First-principles data

When the scandium yttrium nitride ScYN2 [Pmmn, #59] is calculated with WC (remark: doubtful: it includes the strain energy of another functional's geometry), the ΔHf is -1.93 eV atom⁻¹.
We ran PET-MAD-S 1.6 (machine-learned potential) on the lanthanum aluminum bromide LaAlBr6 [Fm-3m, #225] and found that its ΔHf is -1.71 eV atom⁻¹.
When intermetallic AgCu4In [F-43m, #216] is calculated with BEEF-vdW, the ΔHf is 0.01 eV atom⁻¹.
When the scandium cobalt nickel boride ScCoNiB2 [I-4m2, #119] is calculated with r2SCAN, the ΔHf is -0.61 eV atom⁻¹.
When the indium aluminum antimonide In5Al3Sb8 [Cm, #8] is calculated with vdW-DF-cx (remark: doubtful: it includes the strain energy of another functional's geometry), the ΔHf is -0.09 eV atom⁻¹.
When the cesium indium chloride CsInCl3 [R-3, #148] is calculated with PBEsol, the ΔHf is -1.52 eV atom⁻¹.
When the indium gallium phosphide InGa4P5 [Imm2, #44] is calculated with LDA (remark: doubtful: it includes the strain energy of another functional's geometry), the ΔHf is -0.37 eV atom⁻¹.
When InGa3PSb2As [Pmm2, #25] is calculated with r2SCAN+D3(BJ), the ΔHf is -0.26 eV atom⁻¹.
When intermetallic HfMoCu [P4/nmm, #129] is calculated with PBEsol, the ΔHf is -0.15 eV atom⁻¹.
When Zr3CuAl3Ge2 [P-62m] is calculated with HSE06 (remark: doubtful: it includes the strain energy of another functional's geometry), the ΔHf is -0.66 eV atom⁻¹.
When intermetallic IrRh2Pt [I4/mmm, #139] is calculated with MACE-MPA-0 (machine-learned potential), the ΔHf is -0.02 eV atom⁻¹.
When Hf3VN4 [Pmm2] is calculated with OFR2 (remark: doubtful: it includes the strain energy of another functional's geometry), the ΔHf is -1.72 eV atom⁻¹.
We ran HSE06 on intermetallic Ca2AuIn [P4/mmm, #123] (remark: doubtful: it relaxed to a cell whose proportions differ from the given one's by over 8%) and found that its ΔHf is -0.59 eV atom⁻¹.
When intermetallic Ti2WRh [P4/mmm, #123] is calculated with r2SCAN, the ΔHf is -0.49 eV atom⁻¹.
When the barium copper silicide Ba2CuSi [R3m, #160] is calculated with LDA, the ΔHf is -0.27 eV atom⁻¹.
When SnPb4Se4Te [R3m, #160] is calculated with HSE06 (remark: doubtful: it includes the strain energy of another functional's geometry), the ΔHf is -0.53 eV atom⁻¹.
We ran PBEsol on In3BN2P2 [P-4m2, #115] and found that its ΔHf is 0.05 eV atom⁻¹.
We ran MACE-MPA-0 (machine-learned potential) on the barium iridium zinc oxide Ba2IrZnO6 [Fm-3m, #225] (remark: not the ground state) and found that its ΔHf is -1.88 eV atom⁻¹.
When Hf2CuAl [Pmmm] is calculated with r2SCAN+SOC, the ΔHf is -0.20 eV atom⁻¹.
When intermetallic Ru2Pt3Ag [P4/mmm, #123] is calculated with MS2 (remark: doubtful: it includes the strain energy of another functional's geometry), the ΔHf is 0.04 eV atom⁻¹.
When monoclinic disilver carbonate is calculated with SevenNet-0 (machine-learned potential), the ΔHf is -0.80 eV atom⁻¹. In experiments on it, the formation enthalpy is -506 kJ/mol (monoclinic, 298 K).
When the silver copper antimonide AgCuSb [F-43m, #216] is calculated with PBEsol, the ΔHf is 0.04 eV atom⁻¹.
We ran PBEsol on In3Al2AsSb4 [R3m] and found that its ΔHf is -0.11 eV atom⁻¹.
We ran HSE06 on intermetallic ZrTaV4 [F-43m, #216] and found that its ΔHf is 0.01 eV atom⁻¹.